At the DFT (LDA) level, tetragonal (P42/nmc) ZrO2 with Er on 6.25% of the cation sites and compensating vacancies on 1.56% of the O sites (clamped to the polar phase's (001) plane at 0% biaxial strain, in its own lowest orientation, one quasi-random Zr30Er2O63 cell) (remark: the same calculation in r2SCAN+rVV10 missed its lab check) shows an energy relative to the polar Pca21 film of -3.6 meV per formula unit. At the r2SCAN+rVV10 level, polar orthorhombic (Pca21) ZrO2 with Y on 6.25% of the cation sites and Nb on 6.25% of the cation sites (clamped to the polar phase's (001) plane at +2% biaxial strain, in its own lowest orientation, one quasi-random Zr28Y2Nb2O64 cell) (remark: not checked against measurements) shows an energy relative to the polar Pca21 film of -10.7 meV per formula unit. According to DFT (LDA), La-Ta co-doped m-ZrO2 (P21/c), 6.25 cat% La and 6.25 cat% Ta (epitaxially strained to the (001) plane of the polar phase at 0% biaxial strain, in its own lowest-energy orientation, single Zr28La2Ta2O64 SQS) (remark: not checked against measurements) has an energy relative to the polar Pca21 film of -16.5 meV per formula unit. According to DFT (LDA), beryllium-doped tetragonal HfO2 (space group P42/nmc) with Be on 3.12% of its cation sites and compensating vacancies on 1.56% of its O sites (epitaxially strained to the (001) plane of the polar phase at 0% biaxial strain, in its own lowest-energy orientation, single Hf31BeO63 SQS) (remark: the same calculation in r2SCAN+rVV10 missed its lab check; the tetragonal cell is distorted, and is tetragonal only on average) has an energy relative to the polar Pca21 film of 25.4 meV per formula unit. At the HSE06 on r2SCAN+rVV10 geometries level, o-Hf0.5Zr0.5O2 (Pbcn) (epitaxially strained to the (011) plane of the polar phase at +2% biaxial strain, in its own lowest-energy orientation, single Hf16Zr16O64 SQS) (remark: not checked against measurements) shows an energy relative to the polar Pca21 film of 42.3 meV per formula unit. According to DFT-PBEsol, Ga-doped monoclinic ZrO2 (P21/c) with Ga on 6.25% of cation sites and charge-compensating vacancies on 1.56% of O sites (epitaxially strained to the (111) plane of the polar phase at +1% biaxial strain, in its own lowest-energy orientation, single Zr30Ga2O63 SQS) (remark: not checked against measurements) has an energy relative to the polar Pca21 film of 27.9 meV per formula unit. According to DFT (LDA), tetragonal (P42/nmc) HfO2 with Y on 6.25% of the cation sites and Nb on 6.25% of the cation sites (clamped to the polar phase's (001) plane at -2% biaxial strain, in its own lowest orientation, one quasi-random Hf28Y2Nb2O64 cell) (remark: the same calculation in r2SCAN+rVV10 missed its lab check; the tetragonal cell is distorted, and is tetragonal only on average) has an energy relative to the polar Pca21 film of 33.2 meV per formula unit. According to DFT (LDA), polar orthorhombic (Pca21) Hf0.5Zr0.5O2 with Ce on 12.5% of the cation sites (clamped to the polar phase's (111) plane at +2% biaxial strain, in its own lowest orientation, one quasi-random Hf14Zr14Ce4O64 cell) (remark: not checked against measurements) has an energy relative to the polar Pca21 film of 0.0 meV per formula unit. According to DFT-PBEsol, antipolar orthorhombic (Pbca) ZrO2 with Sr on 6.25% of the cation sites and compensating vacancies on 3.12% of the O sites (clamped to the polar phase's (111) plane at 0% biaxial strain, in its own lowest orientation, one quasi-random Zr30Sr2O62 cell) (remark: not checked against measurements) has an energy relative to the polar Pca21 film of -18.7 meV per formula unit. According to r2SCAN+rVV10, ZrO2 (Pca2₁) (film constrained in plane to the (101) net of the polar phase, biaxially strained by +2%, in its own energetically favored orientation) (remark: not checked against measurements) has an energy relative to the polar Pca21 film of 0.0 meV per formula unit. According to DFT-r2SCAN, tetragonal P42/nmc Hf0.5Zr0.5O2 with Al and Ta substituting 6.25% and 6.25% of the cations, respectively (epitaxially strained to the (001) plane of the polar phase at -2% biaxial strain, in its own lowest-energy orientation, single Hf14Zr14Al2Ta2O64 SQS) (remark: the same calculation in r2SCAN+rVV10 missed its lab check; the tetragonal cell is distorted, and is tetragonal only on average) has an energy relative to the polar Pca21 film of 10.7 meV per formula unit. At the DFT (LDA) level, polar orthorhombic (Pca21) Hf0.5Zr0.5O2 with Sc on 12.5% of the cation sites and compensating vacancies on 3.12% of the O sites (clamped to the polar phase's (001) plane at +2% biaxial strain, in its own lowest orientation, one quasi-random Hf14Zr14Sc4O62 cell) (remark: not checked against measurements) shows an energy relative to the polar Pca21 film of -13.5 meV per formula unit. At the DFT-r2SCAN level, polar orthorhombic (Pca21) Hf0.5Zr0.5O2 with N on 3.12% of the anion sites and compensating vacancies on 1.56% of the O sites (clamped to the polar phase's (111) plane at -2% biaxial strain, in its own lowest orientation, one quasi-random Hf16Zr16O61N2 cell) (remark: not checked against measurements) shows an energy relative to the polar Pca21 film of 0.0 meV per formula unit. According to DFT (LDA), polar orthorhombic (Pca21) HfO2 with Nd on 6.25% of the cation sites and compensating vacancies on 1.56% of the O sites (epitaxially strained to the (111) plane of the polar phase at 0% biaxial strain, in its own lowest-energy orientation, single Hf30Nd2O63 SQS) (remark: not checked against measurements) has an energy relative to the polar Pca21 film of 0.0 meV per formula unit. At the DFT-PBEsol level, barium-doped tetragonal Hf0.5Zr0.5O2 (space group P42/nmc) with Ba on 3.12% of its cation sites and compensating vacancies on 1.56% of its O sites (epitaxially strained to the (111) plane of the polar phase at -3% biaxial strain, in its own lowest-energy orientation, single Zr16Hf15BaO63 SQS) (remark: the same calculation in r2SCAN+rVV10 missed its lab check; the tetragonal cell is distorted, and is tetragonal only on average) shows an energy relative to the polar Pca21 film of -32.9 meV per formula unit. According to r2SCAN+rVV10, HfO2 (Pbcn, SG 60) with titanium at 12.5% of cation sites (epitaxially strained to the (001) plane of the polar phase at -2% biaxial strain, in its own lowest-energy orientation, single Hf28Ti4O64 SQS) (remark: not checked against measurements) has an energy relative to the polar Pca21 film of -12.5 meV per formula unit.